Computed values

According to HSE06, Ca3ZnO4 (P4/mmm) has a calculated minimum direct band gap of 4.28 eV and a bandgap calculated with spin–orbit coupling (SOC) of 3.97 eV. At the HSE06 level, monoclinic AuK2At (P2_1/m, monoclinic) shows a calculated minimum direct band gap of 1.55 eV, a bandgap calculated with spin–orbit coupling (SOC) of 1.40 eV and a calculated Eg^dir (with SOC) of 1.51 eV. At the HSE06 level, triclinic Se2F (P1, triclinic) shows a calculated minimum direct band gap of 1.71 eV and a bandgap calculated with spin–orbit coupling (SOC) of 1.13 eV. According to r²SCAN, monoclinic Mg2Ca7N6 (C2/m, monoclinic) has a calculated minimum direct band gap of 1.68 eV. According to HSE06, MgMnGaO4 (P4122) has a calculated minimum direct band gap of 3.04 eV. According to HSE06, hexagonal WNa6P4 (P6_3mc, hexagonal) has a calculated minimum direct band gap of 1.91 eV, a bandgap calculated with spin–orbit coupling (SOC) of 1.80 eV and a calculated Eg^dir (with SOC) of 1.86 eV. According to HSE06, monoclinic GaTlF4 (C2/c, monoclinic) has a calculated minimum direct band gap of 5.33 eV, a bandgap calculated with spin–orbit coupling (SOC) of 5.22 eV and a calculated Eg^dir (with SOC) of 5.22 eV. According to HSE06, tetragonal VRb4Te4 (P4_2/nmc, tetragonal) has a calculated minimum direct band gap of 1.55 eV and a bandgap calculated with spin–orbit coupling (SOC) of 1.53 eV. At the r²SCAN level, hexagonal CuAgY2O4 (P-6m2, hexagonal) shows a calculated minimum direct band gap of 2.69 eV. According to HSE06, triclinic C30H24CuN6O10S2 (P-1, triclinic) has a calculated minimum direct band gap of 2.14 eV. According to HSE06, Sr3ErRhO6 (R-3c) (remark: 4f levels left out) has a calculated minimum direct band gap of 4.17 eV. At the HSE06 level, Ba2ZnBiP (P21/m) shows a calculated minimum direct band gap of 0.82 eV, a bandgap calculated with spin–orbit coupling (SOC) of 0.62 eV and a calculated Eg^dir (with SOC) of 0.66 eV. According to r2SCAN+rVV10, C11H6ClO3P (P-1) has a calculated minimum direct band gap of 2.70 eV. At the HSE06 level, rhombohedral NpCe3Tl3S8 (R-3m, rhombohedral) shows a calculated minimum direct band gap of 2.24 eV. At the HSE06 level, tetragonal HoNaRb2Cl6 (I4/m, tetragonal) (remark: 4f levels left out) shows a calculated minimum direct band gap of 6.80 eV. At the r²SCAN level, triclinic RbVO8I2 (P-1, triclinic) shows a calculated minimum direct band gap of 3.12 eV and a bandgap calculated with spin–orbit coupling (SOC) of 3.09 eV. According to r²SCAN, Pb2CuPuO8 (C2/m) has a calculated minimum direct band gap of 0.69 eV and a bandgap calculated with spin–orbit coupling (SOC) of 0.65 eV. According to HSE06, Ca3Al2P4 (Pnnm) has a calculated minimum direct band gap of 1.65 eV and a bandgap calculated with spin–orbit coupling (SOC) of 1.65 eV. According to r²SCAN, hexagonal Cm(BF4)3 (P6_3/m, hexagonal) has a calculated minimum direct band gap of 6.08 eV. According to HSE06, IrSI (Pmmn) has a calculated minimum direct band gap of 1.07 eV, a bandgap calculated with spin–orbit coupling (SOC) of 1.01 eV and a calculated Eg^dir (with SOC) of 1.14 eV. According to HSE06, rhombohedral Ag3SI (silver sulfide iodide) (R3, rhombohedral) has a calculated minimum direct band gap of 1.97 eV, a bandgap calculated with spin–orbit coupling (SOC) of 1.37 eV and a calculated Eg^dir (with SOC) of 1.84 eV. In experiments on Ag3SI (α, Im-3m), the optical gap is 1.47 eV (298 K, quenched, photoacoustic spectroscopy). In experiments on Ag3SI (β, Pm-3m), the optical gap is 1.11 eV (298 K, annealed, photoacoustic spectroscopy). At the HSE06 level, monoclinic Th2PbK2Te6 (C2/m, monoclinic) shows a calculated minimum direct band gap of 2.61 eV, a bandgap calculated with spin–orbit coupling (SOC) of 2.29 eV and a calculated Eg^dir (with SOC) of 2.48 eV. At the HSE06 level, monoclinic ULiBr2Cl4 (C2, monoclinic) shows a calculated minimum direct band gap of 2.94 eV. At the HSE06 level, orthorhombic ScYSe3 (Cmcm, orthorhombic) shows a calculated minimum direct band gap of 1.42 eV and a bandgap calculated with spin–orbit coupling (SOC) of 0.85 eV. At the HSE06 level, trigonal NbLiRbF6 (P-31c, trigonal) shows a calculated minimum direct band gap of 2.44 eV. At the r²SCAN level, monoclinic IrRb3F6 (C2/m, monoclinic) shows a calculated minimum direct band gap of 3.14 eV and a bandgap calculated with spin–orbit coupling (SOC) of 2.79 eV. According to HSE06, LaHfTaO6 (P-31c) has a calculated minimum direct band gap of 6.02 eV, a bandgap calculated with spin–orbit coupling (SOC) of 5.98 eV and a calculated Eg^dir (with SOC) of 5.98 eV. At the HSE06 level, tetragonal Pd2Sr3RaO4F4 (P4mm, tetragonal) shows a calculated minimum direct band gap of 1.70 eV. At the GW (G0W0@HSE06) level, FeCO3 (C2/c) shows a calculated minimum direct band gap of 5.21 eV, a bandgap calculated with spin–orbit coupling (SOC) of 5.21 eV, a QP renormalization factor Z_VBM of 0.78 and a Z factor at the conduction band edge of 0.81. At the HSE06 level, triclinic C15H16ClCuN3O2 (P-1, triclinic) shows a calculated minimum direct band gap of 2.99 eV. At the HSE06 level, Rb2PbCeS4 (P2/m) shows a calculated minimum direct band gap of 1.45 eV, a bandgap calculated with spin–orbit coupling (SOC) of 1.29 eV and a calculated Eg^dir (with SOC) of 1.34 eV. According to HSE06, orthorhombic MgEuCsS3 (Cmcm, orthorhombic) has a calculated minimum direct band gap of 1.55 eV.